{"compound": "amorphous SiO₂ surface with 4.1 fluorine atoms per square nanometer", "system": "etch step (*O)SiF3 + HF(g) + NH3(g) → *OH + NH3(g) + SiF4(g) (HF breaking the last Si-O back bond, with NH3 as the proton's relay; once the site has reacted with 1 HF), at the Si that starts bonded to F at 1.56, F at 1.57, F at 1.57 and O at 1.61 Å, whose 1.61 Å bond breaks, 1.45 nm² cell", "method": "HSE06-D3(BJ)//r2SCAN+rVV10 with a ωB97M-V cluster correction", "remark": "r2SCAN+rVV10 missed its lab check on barriers; a barrierless path may exist; a higher saddle may lie on the way; a lower adsorbed state, with the proton already passed, may exist; one patch of a glass that a learned potential made; one site of one small amorphous model; the saddle covers only a later part of the step; the surface is metastable, as it has a lower form", "E_act (adsorbed reactants → TS) [eV]": 0.07, "largest forward energy span between any two states of the reaction profile, including desorption [eV]": 1.03}
{"compound": "Si(100)-(2×1) passivated with one H per dimer atom (two per dimer)", "system": "etch step H2O2(g) → H2O (near the surface, with no covalent bond to it) + O (on its neighbour Si and a further Si), with the surface's Si-Si parted (the first reaction of H2O2 near the Si-Si back bond of (*Si)2(*SiH)SiH), 1.18 nm² cell", "method": "r2SCAN+rVV10", "remark": "this method missed its lab check on barriers; another bond may react more easily", "E(TS) − E(adsorbed state) [eV]": 0.73, "transition state energy with respect to the separated reactants [eV]": 0.42, "E_a,rev [eV]": 5.39, "E_a,overall (largest rise from any state to a later one) [eV]": 0.73}